Calculated properties

With r2SCAN+rVV10, we obtain for amorphous Hf55Lu40Si5 oxynitride with 50% N (remark: a learned potential made the glass) a minimum thermal conductivity κ_min at 300 K from the Cahill model of 0.84 W/(m·K), a Cahill–Pohl κ_min in the high-temperature limit of 0.91 W/(m·K), a longitudinal sound speed cL of 4.57 km/s and a transverse sound speed cT of 2.42 km/s. With DFT-r2SCAN, we obtain for amorphous titanium-copper-boron alloy (57 at.% Ti, 33 at.% Cu and 10 at.% B) (remark: a learned potential made the glass) a 300 K resistivity by the Kubo-Greenwood (KG) method of 195 μΩ·cm. Calculations on a-Ti₃₁.₅Pb₂.₇O₆₅.₈ with r2SCAN+rVV10 (remark: a learned potential made the glass) yield an electronic dielectric constant of 5.62 and a total static dielectric constant of 34.3. Calculations on a-Hf₁₇.₇Zr₁₀.₇Ti₅O₆₆.₇ with r2SCAN with HSE06's shift (remark: a learned potential made the glass) yield a theoretical E_Tauc of 4.348 eV and an optical constant n at 633 nm of 2.195. With DFT-r2SCAN, we obtain for a C-for-O substitution (C_O) in a-La₂Hf₂O₇ (site-averaged) (remark: the same calculation in HSE06 failed its lab check; a learned potential made the glass) a (2+/+) defect level above the top of the valence band of 2.12 eV, a (+/0) defect level above the top of the valence band of 2.60 eV, an acceptor ionization energy (0/−) of 2.69 eV, a (−/2−) defect level above the top of the valence band of 2.64 eV, a (+/−) defect level above the top of the valence band of 2.64 eV and a (0/2−) defect level above the top of the valence band of 2.66 eV. Calculations on a-Hf₂₂.₈Ti₉.₂Zn₂O₆₆ with r2SCAN+rVV10 (remark: a learned potential made the glass) yield a harmonic specific heat at 100 K of 0.135 J/g·K, a harmonic specific heat at 150 K of 0.203 J/g·K, a harmonic specific heat at 200 K of 0.258 J/g·K, a harmonic specific heat at 250 K of 0.298 J/g·K, a harmonic specific heat at 300 K of 0.328 J/g·K and a harmonic specific heat at 400 K of 0.367 J/g·K. Calculations on a-Zn₁₈.₅Ge₁₁.₁W₇.₄O₆₃ with r2SCAN+rVV10 (remark: a learned potential made the glass) yield a harmonic specific heat at 100 K of 0.199 J/g·K, a harmonic specific heat at 150 K of 0.280 J/g·K, a harmonic specific heat at 200 K of 0.341 J/g·K, a harmonic specific heat at 250 K of 0.388 J/g·K, a harmonic specific heat at 300 K of 0.423 J/g·K and a harmonic specific heat at 400 K of 0.471 J/g·K. Calculations on amorphous Sn79W13Ga8 oxide with r2SCAN+rVV10 (remark: a learned potential made the glass) yield a minimum thermal conductivity κ_min at 300 K from the Cahill model of 0.88 W/(m·K), a Cahill–Pohl κ_min in the high-temperature limit of 0.98 W/(m·K), a longitudinal sound speed cL of 4.77 km/s and a transverse sound speed cT of 2.51 km/s.